Computed values

r²SCAN gives monoclinic TaNb2Ni2Al7 intermetallic in Cm, monoclinic (uniaxial strain ∥ [010]: +1.5%) a volume of 15 Å³/atom.
MACE-MPA-0 (machine-learned potential) predicts that orthorhombic lanthanum tantalum oxide LaTaO4 in Pbca, orthorhombic has a formation energy of -3.4 eV/atom.
LDA (VWN) predicts that trigonal ordered Hf0.25Zr0.75Se1.5Te0.5 in P3m1, trigonal (at p = 4.5 GPa) has a density of states within about 0.4 eV of the Fermi level of 0.257 states/eV per atom.
rSCAN predicts that rhombohedral HgB2GeO6 in R-3, rhombohedral has an electron effective mass of 0.48 m_e.
HSE03 gives triclinic HgGa2S2Se2 in P1, triclinic an electron effective mass of 0.18 m_e.
BLYP gives cubic molybdenum gold telluride MoAu3Te4 in P-43m, cubic a magnetic moment of 0.0 μB/atom.
HSE06+D3(BJ) predicts that triclinic C13H12N2O2 in P-1, triclinic (at p = 1 GPa) (remark: doubtful: the cell isn't fully relaxed) has a calculated band gap of 3.5 eV.
Stillinger-Weber (force field) gives rhombohedral ordered Hg0.5Zn0.5S0.5Se0.5 in R3m, rhombohedral (biaxially strained by +3% in the (0001) plane) a lowest optical phonon at the zone centre (negative if imaginary) of 74.46 cm⁻¹.
GGA-PBEsol predicts that monoclinic LiAuH2S2 in Pm, monoclinic has a lattice constant a of 4.568 Å, a lattice constant c of 4.808 Å, a density of 4.787 g/cm³, a mean distance to the nearest neighbour of 1.716 Å, a β of the conventional cell of 94.45 ° and a shortest distance from Li to its first shell of neighbours of 2.464 Å.
MS-B86bl gives tetragonal scandium platinum silicide Sc5Pt4Si in P4/mmm, tetragonal a formation energy of -1.1 eV/atom.
r2SCAN+D3(BJ) predicts that As2S3 in P21/m (on the lattice of Sb2S3) has an electron effective mass of 0.15 m_e.
GGA-PBEsol predicts that cubic lead cobalt niobium oxide Pb2CoNbO6 in Fm-3m, cubic has a volume of 12 Å³/atom.